First-principles data

## CaHgPb in P63/mmc
DFT (r2SCAN) results
states at the Fermi level: 0.31 per eV per atom

## Co$_{3}$SiY$_{2}$ in P6$_{3}$/mmc
DFT (r2SCAN) results
states at the Fermi level: 0.51 per eV per atom

## AuCdCe in P$\bar{6}$2m
DFT (r2SCAN) results
states at the Fermi level: 0.85 per eV per atom

## MnPtZn in P$\bar{6}$2m
DFT (r2SCAN) results
states at the Fermi level: 0.41 per eV per atom